compound; symmetry; system; theory; remark; result
TiNbGe2Si2; F222, orthorhombic; uniaxial strain ∥ [010]: -2%; PBE; -; "density of states within about 0.2 eV of the Fermi level 0.282 states/eV per atom; energy relative to the unstrained cell 5.459 meV/atom; uniaxial stress, positive in tension -5.783 GPa"
Ba2TiSnO6; Amm2, orthorhombic; uniaxial strain ∥ [001]: +1%; PBE; doubtful; hole mass (harmonic mean over directions) 1.204 m_e
Zn2GeSiN4; Pc, monoclinic; biaxially strained by +2.25% in the (001) plane, cell otherwise fixed; PBEsol; -; "mean distance to the nearest neighbour 1.853 Å; shortest distance from Ge to its first shell of neighbours 1.868 Å; longest distance from Ge to its first shell of neighbours 1.896 Å"
AgAl3; Cmmm, orthorhombic; uniaxial strain ∥ [010]: -0.8%; PBEsol; -; density of states within about 0.2 eV of the Fermi level 0.351 states/eV per atom
Li2VSe2; P-4m2, tetragonal; shear strain of +6.75% between the [001] and [100] directions; LDA; -; "density of states within about 0.2 eV of the Fermi level 0.521 states/eV per atom; spin polarisation near the Fermi level 83.03 %; largest spin moment on one atom 2.257 μB"
CuS (cupric sulfide); Fm-3m, cubic; -; WC; -; "density of states within about 0.2 eV of the Fermi level 0.501 states/eV per atom; mean Fermi velocity 7.872 10⁵ m/s"
PrCuO2; R-3m, rhombohedral; uniaxial strain ∥ [1-100]: +2%; PBE; -; "spin polarisation near the Fermi level 100 %; largest spin moment on one atom 1.904 μB; uniaxial stress, positive in tension 1.987 GPa"
InScZnO4; R3m, rhombohedral; +2% uniaxial deformation along [11-20], cell otherwise fixed; LDA; -; mean electron effective mass 0.26 m_e
TaTi2Se6; C2/m, monoclinic; -; r2SCAN+rVV10; -; volume 22.1 Å³/atom
alpha-tin(II) sulfide; -; -; rVV10; -; longest distance from Sn to its first shell of neighbours 2.710 Å
NaAgO; P-42m, tetragonal; with the lattice vectors of InAgO; PBE; -; theoretical band gap 0.56 eV
HfTi3N2; Pmn21, orthorhombic; biaxially strained by -1.2% in the (001) plane; r2SCAN; -; "lattice constant a 3.047 Å; lattice constant b 9.953 Å; lattice constant c 5.109 Å; density 7.504 g/cm³; mean distance to the nearest neighbour 2.094 Å; shortest distance from Ti to its first shell of neighbours 2.074 Å"
Bi2O2Se (bismuth oxyselenide); I4/mmm, tetragonal; biaxially strained by +1.2% in the (110) plane; PBEsol; -; theoretical smallest direct gap 1.318 eV
InLiO; P4/mmm, tetragonal; -; PBE; -; volume 14.0 Å³/atom
Ga4As; P-43m, cubic; with the lattice vectors of Ga4P; rev-vdW-DF2; -; density of states within about 0.2 eV of the Fermi level 0.365 states/eV per atom
CSi5; P3m1; -; GFN1-xTB (tight binding); -; "shear modulus (Hill average) 43.94 GPa; Young's modulus (Hill average) 113.7 GPa; elastic constant C11 136.4 GPa; elastic constant C12 69.10 GPa; elastic constant C13 52.14 GPa; elastic constant C33 215.2 GPa"